r2SCAN + spin-orbit coupling run on CsK2B4PO10 (P-1) finished: r2SCAN E_g w/ SOC = 5.60 eV
DFT (r2SCAN) run on Mg5Pd3Ag (P63/mcm) finished: reflectivity (450 nm) = 55 %, reflectivity (550 nm) = 74 %, reflectivity (633 nm) = 82 %, reflectivity (650 nm) = 83 %
DFT (r2SCAN) run on Y4Mg3Fe (P4/mmm) finished: σ_abs/V for a small spherical nanoparticle in water at λ = 400–700 nm = 20 μm²/μm³, σ_abs/V for a small spherical nanoparticle in water at λ = 700–1350 nm = 7.5 μm²/μm³
DFT (r2SCAN) run on RbAsIF3 (P-1) finished: rubidium electric field gradient (V_zz) = -1.54 ×10²¹ V/m², η_Q(Rb) = 0.77, Rb quadrupolar coupling magnitude = 4.97 MHz, position of the highest-frequency peak in the rubidium NQR spectrum = 2.72 MHz, arsenic electric field gradient (V_zz) = -23.0 ×10²¹ V/m², η_Q(As) = 0.11